Formula & Space group & Case & Method & Total magnetic moment per atom [μB per atom] \\
\hline
CdVF6 & Fm-3m & spins alternating (001) planes & DFT-PBEsol & 0.00 \\
RbMnBiCl6 & P312 & - & DFT-HSE06 & 0.56 \\
FeMn$_2$Ni$_4$Pd$_4$Pt & P1 & - & DFT-PBEsol & 1.20 \\
Co5Cu2 & Immm & - & HSEsol & 1.37 \\
CoFeNi$_2$ & I4/mmm & +2.4% (001) biaxial strain & DFT-PBEsol & 1.44 \\
manganese triiodide & P6$_3$/mcm & ferromagnetic alignment & BEEF-vdW & 1.00 \\
BrCoLaNb$_2$O$_7$ & P4/mmm & +0.75% (001) biaxial strain & DFT-PBEsol & 0.25 \\
Co$_2$GaIr$_2$MgTi$_2$ & P-4m2 & - & DFT-r2SCAN & 0.13 \\
Co4CuIn5 & P4/mmm & - & PBEsol+SOC & 0.14 \\
Ta2WFe & P4/mmm & spins alternating (001) planes & HISS & 0.00 \\
MnFe8Pt3Pd4 & P4mm & - & DFT-HSE06 & 2.04 \\
FeGe$_3$Ir$_4$Sr$_2$ & P-4m2 & - & DFT-r2SCAN & 0.37 \\